{"compound": "orthorhombic Ti2SrBaO6", "space_group": "Pmm2, #25", "system": "+0.5% isotropic strain within the (100) plane", "method": "DFT (PBEsol)", "energy relative to the unstrained cell [meV/atom]": 0.407, "mean in-plane stress, positive in tension [GPa]": 1.303}
{"compound": "PtPI", "system": "free-standing 2D crystal, both in-plane lattice constants changed by +2%", "method": "DFT (PBE)", "energy relative to the unstrained cell [meV/atom]": 7.167, "mean in-plane stress, positive in tension [N/m]": 1.408}
{"compound": "h-BN", "system": "-3% isotropic strain within the (0001) plane", "method": "DFT-LDA", "energy relative to the unstrained cell [meV/atom]": 59.08, "mean in-plane stress, positive in tension [GPa]": -38.68}
{"compound": "tetragonal SnPbLi2", "space_group": "P4/mmm, #123", "system": "-1.5% strain applied along the [110] axis", "method": "DFT (PBE)", "remark": "doubtful", "energy relative to the unstrained cell [meV/atom]": 0.915}
{"compound": "tetragonal GeSiO4", "space_group": "I-4, #82", "system": "-1% strain applied along the [100] axis", "method": "DFT (PBE)", "energy relative to the unstrained cell [meV/atom]": 0.444, "uniaxial stress, positive in tension [GPa]": -0.545}
{"compound": "trigonal AlW2Hf2C3", "space_group": "P-3m1, #164", "system": "-3% isotropic strain within the (0001) plane", "method": "SevenNet-l3i5 (machine-learned potential)", "energy relative to the unstrained cell [meV/atom]": 18.28, "mean in-plane stress, positive in tension [GPa]": -7.292}
{"compound": "hexagonal AlW6SiC4", "space_group": "P-6m2, #187", "system": "+2% strain applied along the [1-100] axis", "method": "MACE-MPA-0 (machine-learned potential)", "energy relative to the unstrained cell [meV/atom]": 3.343, "uniaxial stress, positive in tension [GPa]": 4.381}
{"compound": "monoclinic InSc3N4", "space_group": "C2/m, #12", "system": "-1% isotropic strain within the (001) plane", "method": "SevenNet-0 (machine-learned potential)", "energy relative to the unstrained cell [meV/atom]": 2.504, "mean in-plane stress, positive in tension [GPa]": -3.513}
{"compound": "rhombohedral Cr2O3", "space_group": "R-3c, #167", "system": "-2.25% strain applied along the [0001] axis", "method": "rigid-ion Morse (force field)", "energy relative to the unstrained cell [meV/atom]": 3.935, "uniaxial stress, positive in tension [GPa]": -5.613}
{"compound": "Heusler SnMnNi2", "system": "-1.6% isotropic strain within the (111) plane", "method": "MACE-MPA-0 (machine-learned potential)", "energy relative to the unstrained cell [meV/atom]": 6.940, "mean in-plane stress, positive in tension [GPa]": -5.074}
{"compound": "orthorhombic AlIn2P2Sb", "space_group": "Imm2, #44", "system": "-2% isotropic strain within the (001) plane", "method": "MACE-MPA-0 (machine-learned potential)", "energy relative to the unstrained cell [meV/atom]": 5.246, "mean in-plane stress, positive in tension [GPa]": -1.572}
{"compound": "trigonal Mo2W2S5Se3", "space_group": "P3m1, #156", "system": "+1.5% isotropic strain within the (0001) plane", "method": "PBE+D3(BJ)", "energy relative to the unstrained cell [meV/atom]": 6.378, "mean in-plane stress, positive in tension [GPa]": 3.793}
{"compound": "trigonal GeBi4Te7", "space_group": "P-3m1, #164", "system": "+3.6% strain applied along the [11-20] axis", "method": "GFN1-xTB (tight binding)", "energy relative to the unstrained cell [meV/atom]": 3.982, "uniaxial stress, positive in tension [GPa]": 1.252}
{"compound": "orthorhombic Zn3PBi", "space_group": "Pmm2, #25", "system": "+2.4% biaxial strain parallel to (001), zero out-of-plane strain", "method": "WC", "remark": "doubtful", "energy relative to the unstrained cell [meV/atom]": 7.781}
{"compound": "A15 AuNb3", "system": "-2% strain applied along the [111] axis", "method": "DFT (r2SCAN)", "energy relative to the unstrained cell [meV/atom]": 2.654, "uniaxial stress, positive in tension [GPa]": -2.555}
{"compound": "2H-NbLiS2", "system": "-2.4% strain applied along the [11-20] axis", "method": "DFT (PBEsol)", "energy relative to the unstrained cell [meV/atom]": 5.585, "uniaxial stress, positive in tension [GPa]": -4.746}
{"compound": "SnPbGe2", "space_group": "P-4m2", "system": "-1% biaxial strain in the (110) plane", "method": "DFT (PBEsol)", "energy relative to the unstrained cell [meV/atom]": 1.480, "mean in-plane stress, positive in tension [GPa]": -0.746}
{"compound": "monoclinic GeSi5N8", "space_group": "Pm, #6", "system": "-0.8% isotropic strain within the (001) plane", "method": "PET-OMat-S (machine-learned potential)", "energy relative to the unstrained cell [meV/atom]": 1.901, "mean in-plane stress, positive in tension [GPa]": -3.501}
{"compound": "rhombohedral InScN2", "space_group": "R-3m, #166", "system": "+2.4% isotropic strain within the (0001) plane", "method": "DFT (PBEsol)", "remark": "doubtful", "energy relative to the unstrained cell [meV/atom]": 17.48}
{"compound": "hexagonal GaInSSe", "space_group": "P-6m2, #187", "system": "+1.5% isotropic strain within the (0001) plane", "method": "PET-OMAD-S+D3(BJ) (machine-learned potential)", "energy relative to the unstrained cell [meV/atom]": 3.303, "mean in-plane stress, positive in tension [GPa]": 1.453}
{"compound": "zinc-blende GaN", "space_group": "F-43m, #216", "system": "+0.8% strain applied along the [001] axis", "method": "revPBE+D3", "energy relative to the unstrained cell [meV/atom]": 0.308, "uniaxial stress, positive in tension [GPa]": 1.256}
{"compound": "orthorhombic Nb4AsP3", "space_group": "Pmm2, #25", "system": "uniaxial [010] strain of +1.5%, laterally clamped", "method": "DFT (PBEsol)", "energy relative to the unstrained cell [meV/atom]": 3.412, "uniaxial stress, positive in tension [GPa]": 4.868}
{"compound": "tetragonal ZrGeO4", "space_group": "I-4m2, #119", "system": "+3% isotropic strain within the (110) plane", "method": "DFT (r2SCAN)", "energy relative to the unstrained cell [meV/atom]": 15.32, "mean in-plane stress, positive in tension [GPa]": 6.801}
{"compound": "tetragonal Hf2SrBaO6", "space_group": "P4/mmm, #123", "system": "+0.8% strain applied along the [100] axis", "method": "CHGNet 0.3.0+D3(BJ) (machine-learned potential)", "energy relative to the unstrained cell [meV/atom]": 0.781, "uniaxial stress, positive in tension [GPa]": 2.116}
{"compound": "Ti2V2Mn2FeCo", "space_group": "P4mm", "system": "+2% uniaxial strain along [001], other dimensions held", "method": "SevenNet-0 (machine-learned potential)", "energy relative to the unstrained cell [meV/atom]": 4.322, "uniaxial stress, positive in tension [GPa]": 5.320}
{"compound": "orthorhombic In2Cu3Ag3", "space_group": "Pmm2, #25", "system": "+2% strain applied along the [100] axis", "method": "PET-OMat-S (machine-learned potential)", "remark": "doubtful: it relaxed to a cell whose proportions differ from the given one's by over 8%", "energy relative to the unstrained cell [meV/atom]": 0.957, "uniaxial stress, positive in tension [GPa]": 0.753}
{"compound": "B27 TiSi", "system": "-1.5% isotropic strain within the (010) plane", "method": "MACE-MPA-0 (machine-learned potential)", "energy relative to the unstrained cell [meV/atom]": 5.704, "mean in-plane stress, positive in tension [GPa]": -4.290}
{"compound": "tetragonal Ta2CaO6", "space_group": "P4_2/mnm, #136", "system": "+2.4% isotropic strain within the (100) plane", "method": "DFT (PBE)", "remark": "doubtful", "energy relative to the unstrained cell [meV/atom]": 12.22}
{"compound": "monoclinic InSc4B2N7", "space_group": "Cm, #8", "system": "+0.5% isotropic strain within the (001) plane", "method": "SevenNet-0 (machine-learned potential)", "energy relative to the unstrained cell [meV/atom]": 0.390, "mean in-plane stress, positive in tension [GPa]": 1.040}
{"compound": "orthorhombic VGaCs4As4", "space_group": "I222, #23", "system": "-3.6% biaxial strain parallel to (010), zero out-of-plane strain", "method": "PET-OMat-S (machine-learned potential)", "energy relative to the unstrained cell [meV/atom]": 14.34, "mean in-plane stress, positive in tension [GPa]": -1.877}
{"compound": "Sc2PCl2I", "system": "free-standing 2D crystal, both in-plane lattice constants changed by -3%", "method": "DFT (PBEsol)", "energy relative to the unstrained cell [meV/atom]": 12.30, "mean in-plane stress, positive in tension [N/m]": -2.763}
{"compound": "orthorhombic AlGaAsSb", "space_group": "Pmm2, #25", "system": "-1.5% strain applied along the [100] axis", "method": "DFT (PBEsol)", "energy relative to the unstrained cell [meV/atom]": 1.741, "uniaxial stress, positive in tension [GPa]": -1.432}